Simulation summary

| Formula | Symmetry | Theory | Result |
|---|---|---|---|
| GaTeS3 | P21/c | r2SCAN+rVV10 | second-order elastic constant C<sub>46</sub> -0.9 GPa |
| monoclinic Ni<sub>3</sub>Sb<sub>2</sub>Te<sub>2</sub> | C2/m | r2SCAN | second-order elastic constant C<sub>46</sub> 1.6 GPa |
| Cs2GaSb2 | Pnma | r2SCAN+rVV10 | second-order elastic constant C<sub>44</sub> 7.2 GPa; second-order elastic constant C<sub>55</sub> 8.4 GPa; second-order elastic constant C<sub>66</sub> 7.2 GPa |
| C10H5FN2 | P-1 | r2SCAN+rVV10 | second-order elastic constant C<sub>24</sub> -0.1 GPa; second-order elastic constant C<sub>25</sub> 0.2 GPa; second-order elastic constant C<sub>26</sub> 0.0 GPa; second-order elastic constant C<sub>34</sub> 9.0 GPa; second-order elastic constant C<sub>35</sub> -0.1 GPa; second-order elastic constant C<sub>36</sub> 1.8 GPa |
| monoclinic niobium vanadium oxide NbVO<sub>4</sub> | P2<sub>1</sub>/c | r2SCAN+U | second-order elastic constant C<sub>46</sub> -9.3 GPa |
| SrAl2SiS6 | C2/c | r2SCAN+rVV10 | second-order elastic constant C<sub>46</sub> 4.7 GPa |
| tetragonal Mg-Ir-Pt-Sn compound Mg<sub>2</sub>Ir<sub>3</sub>PtSn<sub>4</sub> | P-4m2 | r2SCAN | second-order elastic constant C<sub>11</sub> 134 GPa; second-order elastic constant C<sub>12</sub> 104 GPa; second-order elastic constant C<sub>13</sub> 106 GPa; second-order elastic constant C<sub>33</sub> 214 GPa; second-order elastic constant C<sub>44</sub> 19.4 GPa; second-order elastic constant C<sub>66</sub> 43.3 GPa |
| orthorhombic Sc-Al compound ScAl | Pbam | r2SCAN | second-order elastic constant C<sub>11</sub> 142 GPa; second-order elastic constant C<sub>12</sub> 20.8 GPa; second-order elastic constant C<sub>13</sub> 70.4 GPa; second-order elastic constant C<sub>22</sub> 159 GPa; second-order elastic constant C<sub>23</sub> 59.0 GPa; second-order elastic constant C<sub>33</sub> 123 GPa |